DFT results

| Crystal | Space group | Functional | Result |
|---|---|---|---|
| Mg6ZnIn3 | P2_1/m, #11 | r2SCAN | Zn 3d orbital occupancy per atom 10; occupied Zn 3d band centre relative to E_F -7.54 eV; In 5s orbital occupancy per atom 1.6; occupied In 5s band centre relative to E_F -5.57 eV; In 5p orbital occupancy per atom 3.2; occupied In 5p band centre relative to E_F -2.95 eV |
| ZrFe3Zn9 | C2/m, #12 | r2SCAN | Zr 4d orbital occupancy per atom 3.6; occupied Zr 4d band centre relative to E_F -1.96 eV; Fe 3d orbital occupancy per atom 6.9; occupied Fe 3d band centre relative to E_F -2.61 eV; Zn 3d orbital occupancy per atom 10; occupied Zn 3d band centre relative to E_F -7.54 eV |
| LuOsB4 | Pbam, #55 | r2SCAN | Lu 5d orbital occupancy per atom 2.1; occupied Lu 5d band centre relative to E_F -4.91 eV; Lu 4f orbital occupancy per atom 14; occupied Lu 4f band centre relative to E_F -4.84 eV; Os 5d orbital occupancy per atom 6.7; occupied Os 5d band centre relative to E_F -3.90 eV |
| C9H11ClCuN6 | Pmn2_1, #31 | r2SCAN+rVV10 | Cu 3d orbital occupancy per atom 9.3; centroid of the occupied Cu 3d PDOS (E_VBM = 0) -2.16 eV; C 2p orbital occupancy per atom 2.7; centroid of the occupied C 2p PDOS (E_VBM = 0) -5.31 eV; N 2p orbital occupancy per atom 3.6; centroid of the occupied N 2p PDOS (E_VBM = 0) -5.44 eV |
| Pb2In3SbS8 | R3m, #160 | r2SCAN+rVV10 | Pb 6s orbital occupancy per atom 1.9; centroid of the occupied Pb 6s PDOS (E_VBM = 0) -6.90 eV; Pb 6p orbital occupancy per atom 1.5; In 5s orbital occupancy per atom 0.9; centroid of the occupied In 5s PDOS (E_VBM = 0) -6.30 eV; In 5p orbital occupancy per atom 1.6 |
| NiPd3Sb12 | R-3, #148 | r2SCAN+rVV10 | Sb 5p orbital occupancy per atom 3.2; occupied Sb 5p band centre relative to E_F -3.58 eV |
| Ba2PdPt3Bi4 | P-4m2, #115 | r2SCAN+rVV10 | Ba 5p orbital occupancy per atom 6.0; occupied Ba 5p band centre relative to E_F -13.68 eV; Pd 4d orbital occupancy per atom 9.5; occupied Pd 4d band centre relative to E_F -2.77 eV; Pt 5d orbital occupancy per atom 9.2; occupied Pt 5d band centre relative to E_F -3.13 eV |
| Ni6GaSi | P4/mmm, #123 | r2SCAN | Si 3p orbital occupancy per atom 3.0; occupied Si 3p band centre relative to E_F -5.10 eV |
| Rh7Ir5 | Cmmm, #65 | r2SCAN | Rh 4d orbital occupancy per atom 8.1; occupied Rh 4d band centre relative to E_F -3.26 eV; Ir 5d orbital occupancy per atom 7.8; occupied Ir 5d band centre relative to E_F -3.82 eV |
| GaSnBr3 | R3c | r2SCAN+rVV10 | Br 4p orbital occupancy per atom 5.3; centroid of the occupied Br 4p PDOS (E_VBM = 0) -2.07 eV |
| Sc2Pt9Au | P4/mmm, #123 | r2SCAN | Sc 3d orbital occupancy per atom 1.9; occupied Sc 3d band centre relative to E_F -3.14 eV; Pt 5d orbital occupancy per atom 9.0; occupied Pt 5d band centre relative to E_F -3.28 eV; Au 5d orbital occupancy per atom 9.7; occupied Au 5d band centre relative to E_F -4.24 eV |
| AgPdSn2F11 | C2/m, #12 | r2SCAN | Sn 5p orbital occupancy per atom 0.6; centroid of the occupied Sn 5p PDOS (E_VBM = 0) -6.40 eV; F 2p orbital occupancy per atom 5.6; centroid of the occupied F 2p PDOS (E_VBM = 0) -4.69 eV |